Simulation summary

Calculations on a Ti substitutional on Ga in ZB GaAs (neutral, 1 unpaired electron, 1e20 defects/cm³) with r2SCAN + T-matrix and Boltzmann transport (remark: this method missed its lab check; leaves out scattering by the defect's spin or reorientation) yield a κ_lat(200 K) of 38.2 W/(m K), a κ_lat(400 K) of 21.3 W/(m K) and a κ_lat(600 K) of 14.6 W/(m K).

With PBEsol (partly with r2SCAN force constants) + T-matrix and Boltzmann transport, we obtain for a Mn substitutional on Ga in rhombohedral ZnInGaO4 [R3m] (ordered model, neutral, 4 unpaired electrons, 1e20 defects/cm³, averaged over directions) (remark: the same calculation in r2SCAN missed its lab check; leaves out scattering by the defect's spin or reorientation; the real, disordered material conducts heat much less well) a κ_lat(200 K) of 37.9 W/(m K), a κ_lat(400 K) of 15.5 W/(m K) and a κ_lat(600 K) of 9.79 W/(m K).

Calculations on C on In's site in zinc-blende InP [F-43m] (charge -1, C relaxed off the site, no free-carrier scattering, 1e20 defects/cm³) with r2SCAN + T-matrix and Boltzmann transport (remark: this method missed its lab check on dopants that give free carriers; the defect's scattering is probably a little low; rough, as its electronic state depends on the k-points) yield a κ_lat(200 K) of 26.5 W/(m K), a κ_lat(400 K) of 15.7 W/(m K) and a κ_lat(600 K) of 11.4 W/(m K).

With HSE06 (partly with r2SCAN force constants) + T-matrix and Boltzmann transport, we obtain for S on O's site in β-Ga2O3 [C2/m] (threefold (two octahedral Ga neighbors) O site, charge +2, S relaxed off the site, no free-carrier scattering, 1e20 defects/cm³, averaged over directions) (remark: the same calculation in r2SCAN missed its lab check on dopants that give free carriers; the defect's scattering is probably a little low) a κ_lat(200 K) of 19.7 W/(m K), a κ_lat(400 K) of 9.95 W/(m K) and a κ_lat(600 K) of 6.82 W/(m K).